DFT results

optB88-vdW//rev-vdW-DF2 predicts that adsorbed HCOOH → adsorbed COOH + adsorbed H on Ru(10$\bar{1}$5) bearing 2.4 Me-amd ligands per nm² (1.69 nm² cell, Me-amd: N,N'-dimethylacetamidinate) (remark: not checked against measurements) has a Δ$_r$E for separately adsorbed species of -0.96 eV. DFT-r2SCAN gives the Si-Ta pair (Si$_\text{Hf}$–Ta$_\text{Hf}$) in polar orthorhombic HfO$_2$ (space group Pca2$_1$) (charge +1, C1 symmetry, local vibrational mode: the 2nd highest of 3, mainly a stretch of O-Si) (remark: its lab check passed, but had no case like this; the structure may be metastable in r2SCAN) a ν$_{harm}$ of 877 cm⁻¹ and a harmonic LVM frequency ω with ³⁰Si instead of ²⁸Si as the defect Si atom of 875 cm⁻¹.